1. Mn₂RuSn (F4̄3m, cubic): DFT (PBEsol) (remark: doubtful) net spin moment 0.50 μB per atom
2. Y8C3NS4 (R-3m), Cl substituting for S (site 2 of 2), 1 in 8: MACE-MPA-0 (machine-learned potential) energy of substitution 0.51 eV
3. Ir₅Pt (Cmmm, orthorhombic), (010)-oriented surface, 5.8 Å film: vdW-DF-cx calculated Eg 0.00 eV
4. Mg₂ScWO₆ (R3, rhombohedral): DFT (r2SCAN) unit cell dimension a 5.180 Å, lattice constant c 14.04 Å
5. CdZnSnSe₄ (I4̄, tetragonal): hybrid DFT (HSE06) calculated maximum gap around the Fermi energy 1.824 eV, calculated highest occupied to lowest unoccupied eigenvalue gap 1.824 eV
6. PtAgBi₂O₆ (R3, rhombohedral), neutral interstitial B (Bᵢ), 30-atom cell: DFT (r2SCAN) electronic density of states near the Fermi level (within about 0.4 eV) 0.010 states/eV per atom
7. Ni₄S, (001)-cut slab, about 10 Å thick, with Mn for the outermost Ni: DFT (r2SCAN) net spin moment 0.97 μB per atom
8. Hf₂NiSi₂ (P4/mbm, tetragonal), neutral Ni monovacancy (V_Ni), 30-atom cell: DFT (r2SCAN) mean radial displacement of the defect's first coordination shell (positive outward) -0.019 Å, maximum atomic displacement in the host lattice 0.027 Å
9. Cr₂Hf₂C₃ (C2/m, monoclinic), (001)-oriented surface, 14.5 Å film: DFT (r2SCAN) (remark: doubtful) calculated Eg 0.00 eV
10. Ag₂Cu₃F₈ (C2/m, monoclinic), (110)-oriented surface, 10.2 Å film: HSE12s E_vac − E_CBM 4.02 eV
11. TiMn₂Pt₃ (Cmmm, orthorhombic): DFT (r2SCAN) (remark: not the ground state; doubtful) formation enthalpy -0.81 eV/atom
12. hafnium dioxide (Pbcn, orthorhombic), (010)-oriented surface, 11.4 Å film: HSEsol+SOC (remark: doubtful: it includes the strain energy of another functional's geometry) specific surface energy 1.55 J/m²
13. CsLaTe₂ (R3m, rhombohedral), (112̄0)-oriented surface, 11.7 Å film: SG4 ionization potential (IP) 3.95 eV
14. Ni₂SnAs (Pmmn, orthorhombic), Cd substituting for Sn (Cd_Sn), 1 in 8: N12 electronic density of states near the Fermi level (within about 0.4 eV) 0.502 states/eV per atom
15. MgZr3Ti2 (P4/mmm), neutral Ti vacancy, 24-atom cell: DFT (PBEsol) electronic density of states near the Fermi level (within about 0.4 eV) 1.113 states/eV per atom
16. Ti₅Ni₄P₄ (P1̄, triclinic), Pt substituting for Ni (Pt_Ni), 1 in 8: DFT (r2SCAN) unit cell dimension a 3.508 Å, lattice parameter b 7.180 Å, lattice constant c 7.125 Å, mean dopant–neighbour distance over the 12 closest atoms 2.626 Å, relative change in mean atomic volume 2.023 %